DFT results

According to r2SCAN ΔSCF on HSE06 geometries, an Al atom (bonded to 1 H at 1.52 Å and 3 O at 1.74 to 1.80 Å; bonded to the added H; 2.4 Å into the amorphous Al2O3 from the interface at the Si face (0001) of 4H-SiC) at interstitial H (charge -1; 2.9 Å into the amorphous Al2O3 from the interface at the Si face (0001) of 4H-SiC) in a stack of Al₂O₃ layer on the 4H-SiC(0001) surface (remark: atoms' shifts narrowly missed their lab check; one small model of the interface; includes a wider rearrangement of the stack; the frozen core made Al's shifts 12% off in test molecules) has an Al 2p binding energy shift relative to the average inside the defect-free amorphous Al₂O₃ of -1.16 eV.

At the PBEsol ΔSCF on HSE06 geometries level, an Al atom (bonded to 3 O at 1.84 to 1.85 Å; 1.8 Å from the defect's centre; at the interface) at an O vacancy (charge 0; 0.5 Å into the amorphous HfO2 from the interface) in a stack of all-amorphous HfO₂-on-Al₂O₃ stack (remark: atoms' shifts narrowly missed their lab check; one small model of the interface; the frozen core made Al's shifts 12% off in test molecules) shows an Al 2p binding energy shift relative to the average inside the defect-free amorphous Al₂O₃ of -0.65 eV, an Al 2p binding energy shift due to initial-state effects, relative to the line averaged over the interior of the amorphous Al₂O₃ before the defect is introduced of 0.23 eV and a total minus initial-state Al 2p BE shift, both measured from the mean line inside the amorphous Al₂O₃ with the defect absent of -0.88 eV.

According to PBEsol ΔSCF on r2SCAN geometries, Ca on Al's site next to a vacancy of Al in alpha-Al2O3 (R-3c) (charge -2, atom: Al with 6 O at 1.82 to 2.35 Å, 3.7 Å from the defect) (remark: such values missed their lab check, which had only other elements) has an Al 2p XPS chemical shift relative to the defect-free host of 0.06 eV.

At the HSE06 ΔSCF level, an Al atom (bonded to 4 O at 1.76 to 1.80 Å; 2.5 Å from the defect's centre; 1.6 Å into the amorphous Al2O3 from the interface at the N face (000-1) of GaN) at an N vacancy (charge +1; 0.9 Å into the GaN from the interface at the N face (000-1) of GaN) in a stack of Al₂O₃-on-GaN heterostructure with (0001) substrate orientation (remark: atoms' shifts narrowly missed their lab check; one small model of the interface; the glass has partly ordered; the frozen core made Al's shifts 12% off in test molecules) shows an Al 2p binding energy shift relative to the average inside the defect-free amorphous Al₂O₃ of 0.92 eV.

According to PBEsol ΔSCF on r2SCAN geometries, the H-C pair (Hᵢ–C_As) in zincblende AlAs (charge -2, atom: Al with 1 H at 1.79 Å, 1 C at 2.02 Å, 3 As at 2.53 to 2.74 Å and 1 Al at 2.79 Å, 1.8 Å from the defect) (remark: such values missed their lab check, which had only other elements; one k-point can split like atoms by about 0.3 eV) has an Al 2p XPS chemical shift relative to the defect-free host of -0.79 eV.

According to LAK ΔSCF on r2SCAN geometries, an Al atom (bonded to 5 O at 1.90 to 1.97 Å and 1 F at 1.91 Å; bonded to the added F; 4.0 Å into the amorphous Al2O3 from the electrode's outer plane) at F on O's site (2.1 Å into the amorphous Al2O3 from the electrode's outer plane) in a stack of TaN(001)/amorphous Al₂O₃/TaN(001) with an excess of 4.8 O atoms nm⁻² (remark: atoms' shifts narrowly missed their lab check; one small model of the interface; the stack has a lower, rebuilt form; the shift's zero is unsure by a few tenths of an eV; the frozen core made Al's shifts 12% off in test molecules) has an Al 2p core-level shift relative to the mean binding energy 3 to 5.5 Å from the metal in defect-free amorphous Al₂O₃ of 0.78 eV.

At the PBEsol ΔSCF on r2SCAN geometries level, the N-Y pair (Nᵢ–Y_Al) in wurtzite AlN (charge -1, atom: Al with 5 N at 1.86 to 1.94 Å, 1.9 Å from the defect) (remark: such values missed their lab check, which had only other elements) shows an Al 2p XPS chemical shift relative to the defect-free host of -0.89 eV.

At the PBEsol ΔSCF on HSE06 geometries level, an Al atom (bonded to 1 H at 1.69 Å and 4 O at 1.80 to 1.88 Å; bonded to the added H; 1.7 Å into the amorphous Al2O3 from the interface at the Ga face (0001) of Al0.25Ga0.75N) at interstitial H (charge -1; 0.3 Å into the amorphous Al2O3 from the interface at the Ga face (0001) of Al0.25Ga0.75N) in a stack of Al₂O₃-on-Al₀.₂₅Ga₀.₇₅N heterostructure with (0001) substrate orientation (remark: atoms' shifts narrowly missed their lab check; one small model of the interface; the glass has partly ordered; the frozen core made Al's shifts 12% off in test molecules) shows a XPS binding-energy shift of Al 2p from the same atom's defect-free value of -0.97 eV, an initial-state contribution to the Al 2p core-level shift relative to the same atom without the defect of -0.73 eV and a screening part of the defect-induced Al 2p core-level shift (same atom, with vs. without the defect) of -0.24 eV.

According to PBEsol ΔSCF on HSE06 geometries, an Al atom (bonded to 1 F at 1.76 Å and 4 O at 1.78 to 2.03 Å; bonded to the added F; 0.7 Å into the amorphous Al2O3 from the interface) at an O vacancy with added H and F (charge +2; 0.6 Å into the amorphous InGaZnO4 from the interface) in a stack of all-amorphous Al₂O₃-on-InGaZnO₄ stack (remark: atoms' shifts narrowly missed their lab check; one small model of the interface; includes a wider rearrangement of the stack; an unsure alignment; the frozen core made Al's shifts 12% off in test molecules) has a XPS binding-energy shift of Al 2p from the same atom's defect-free value of 0.97 eV, an initial-state contribution to the Al 2p core-level shift relative to the same atom without the defect of 0.92 eV and a screening part of the defect-induced Al 2p core-level shift (same atom, with vs. without the defect) of 0.05 eV.